Simulation summary

* MoAg in Pm-3m: mBEEF N(E) within ~0.2 eV of EF 1.254 states/eV per atom, average vF 4.195 10⁵ m/s, relative total energy (Pmma phase taken as zero) 502.8 meV/atom